Zn4SeS3 in P-43m, Na on Zn's site, an ordered alloy, in the growth that favours it most, with chemical potentials relative to the elements of -1.93 eV for Na and -1.64 eV for Zn by r²SCAN with HSE06 band edges (remark: not checked against measurements) -> charge-state +1 formation energy (EF at the VB maximum) 1.88 eV, charge-state -1 formation energy (EF at the VB maximum) 2.18 eV, formation energy for EF in the middle of the band gap 0.67 eV
Ga/Lu co-substituted AlN in the layered hexagonal phase, kept flat, with cation-site fractions of 8.33% and 8.33%, respectively, fully relaxed Al40Ga4Lu4N48 supercell, one special quasi-random structure by r²SCAN+rVV10 -> Al effective coordination number 4.5, mean bond distance of Al to its bonded neighbours 1.954 angstrom, Ga effective coordination number 4.7, mean bond distance of Ga to its bonded neighbours 2.010 angstrom, Lu effective coordination number 4.8, mean bond distance of Lu to its bonded neighbours 2.153 angstrom